DFT results

AgBi(SeO4)2 (#82) by hybrid DFT (HSE06) => theoretical bandgap 3.61 eV
KPdF4 (Cmcm) by hybrid DFT (HSE06) => theoretical bandgap 1.76 eV
Rb3WF7 (#127) by hybrid DFT (HSE06) => theoretical bandgap 2.16 eV
BaHf(BO3)2 (#167) by DFT (r2SCAN) => theoretical bandgap 5.40 eV